{"compound": "a-SiO₂ (4.1 OH/nm²)", "system": "reaction [C2H3O2]* + Mo(PhEt)2 → [C2H3O2]Mo(PhEt)* + PhEt (Mo(PhEt)2 = bis(ethylbenzene)molybdenum) at a full inhibitor layer of acetic acid (bound by AcOH + OH* → C2H3O2* + H2O; 3.4 per nm²), less one molecule per cell,, 1.45 nm² cell", "method": "rev-vdW-DF2//r2SCAN+rVV10", "remark": "not checked against measurements; from a constrained structure, not a true saddle; one patch of a glass that a learned potential made; the constraint may raise the top; the products lie above the transition state; the slab has a lower form", "transition-state energy relative to the separated reactants [eV]": 0.99}
{"compound": "clean W(110)", "system": "reaction Hf(NMe2)4 → Hf(NMe2)3* + NMe2* (Hf(NMe2)4 = tetrakis(dimethylamido)hafnium) at a full inhibitor layer of butanethiol (bound by BuSH → C4H9* + S* + ½ H2; 2.7 per nm²), less one molecule per cell,, 1.48 nm² cell", "method": "optB88-vdW//r2SCAN+rVV10", "remark": "not checked against measurements", "transition-state energy relative to the separated reactants [eV]": -0.70, "surface reaction barrier starting from the adsorbed state [eV]": 0.64, "ΔETS = ETS(with inhibitor) − ETS(without inhibitor), best site on each surface [eV]": 2.26, "energy of the adsorbed products relative to the separated reactants [eV]": -1.58}
{"compound": "β-Si₃N₄(0001) with 6.0 surface NH₂ and 6.0 surface NH species per square nanometre", "system": "reaction N-H* + SiHCl3 → N-SiHCl2* + HCl (first ligand exchange), 1.50 nm² cell", "method": "r2SCAN+rVV10", "remark": "this method missed its lab check on barriers; a lower path may exist", "transition-state energy relative to the separated reactants [eV]": -0.25, "reverse barrier from the adsorbed products [eV]": 0.55}
{"compound": "amorphous HfO2 with 6.7 OH per nm²", "system": "reaction O-H* + Hf(MeCp)2Me2 → O-Hf(MeCp)Me2* + MeCpH (Hf(MeCp)2Me2 = dimethylbis(methylcyclopentadienyl)hafnium) at a full inhibitor layer of (dimethylamino)trimethylsilane (bound by SiMe3(NMe2) + H* → SiC3H9* + C2H7N; 2.5 per nm²), less one molecule per cell,, 1.19 nm² cell", "method": "rev-vdW-DF2//r2SCAN+rVV10", "remark": "not checked against measurements; one patch of a glass that a learned potential made", "transition-state energy relative to the separated reactants [eV]": 1.81, "surface reaction barrier starting from the adsorbed state [eV]": 2.70, "ΔETS = ETS(with inhibitor) − ETS(without inhibitor), best site on each surface [eV]": 1.68, "energy of the adsorbed products relative to the separated reactants [eV]": -0.47, "E(separated products) − E(separated reactants) [eV]": 0.01}
{"compound": "clean Cu(111)", "system": "reaction Hf(NMe2)4 → C8H23HfN4* + H* (by C-H scission; Hf(NMe2)4 = tetrakis(dimethylamido)hafnium) at a full inhibitor layer of hexanethiol (bound by HexSH → C6H13S* + ½ H2; 6.1 per nm²), less one molecule per cell,, 1.48 nm² cell", "method": "rev-vdW-DF2//r2SCAN+rVV10", "remark": "not checked against measurements; a structure isn't fully relaxed; a surface atom is drawn up, over an unknown barrier; from a constrained structure, not a true saddle; includes a rearrangement of the surface; the inhibitors move aside, over an unknown barrier", "transition-state energy relative to the separated reactants [eV]": 2.62, "surface reaction barrier starting from the adsorbed state [eV]": 3.14}
{"compound": "clean Ru(0001)", "system": "reaction Ru(tmm)(CO)3 → Ru(tmm)(CO)2* + CO* (Ru(tmm)(CO)3 = tricarbonyl(trimethylenemethane)ruthenium) at a full inhibitor layer of benzotriazole (bound by benzotriazole → C6H5N3*; 1.9 per nm²), less one molecule per cell,, 1.57 nm² cell", "method": "optB88-vdW//r2SCAN+rVV10", "remark": "not checked against measurements", "transition-state energy relative to the separated reactants [eV]": -2.92, "ΔETS = ETS(with inhibitor) − ETS(without inhibitor), best site on each surface [eV]": 0.23, "energy of the adsorbed products relative to the separated reactants [eV]": -3.10}
{"compound": "non-crystalline Al₂O₃", "system": "reaction Al-O + H2O → Al-OH + H-O of one molecule with one Al-O bond, at one 1.72 Å bond picked for a low transition state, with the attacked Al bonded to 4 O, and the leaving O to 3 Al at angles of 127° and 148° to the bond", "method": "rev-vdW-DF2 on r2SCAN+rVV10 geometries", "remark": "barely checked against measurements; a learned potential made the glass; other bonds change too; probably about 0.2 eV too low, to judge by coupled cluster on molecules; the search is unsure in glasses with a metal; the attacked bond doesn't fully break; includes a lasting rearrangement of the glass; a higher saddle may lie on the way", "TS energy (relative to the isolated molecule and bare glass) [eV]": -0.15}
{"compound": "clean TiN(100)", "system": "reaction [C2H2N3]* + MoO2Cl2 → Cl* + [C2H2N3]MoO2Cl* at a full inhibitor layer of 1,2,4-triazole (bound by triazole → C2H2N3* + ½ H2; 5.6 per nm²), 1.78 nm² cell", "method": "rev-vdW-DF2//r2SCAN+rVV10", "remark": "not checked against measurements; from a constrained structure, not a true saddle", "transition-state energy relative to the separated reactants [eV]": 3.84}